Simulation summary

Within r²SCAN+rVV10, SnSiO₃ (P2/c) is found to have a net spin moment of 0.00 Bohr magnetons per atom.